Computed values

According to PET-OMat-S (machine-learned potential), SnSi4C5 (R3m) has an elastic constant C44 of 135.6 GPa.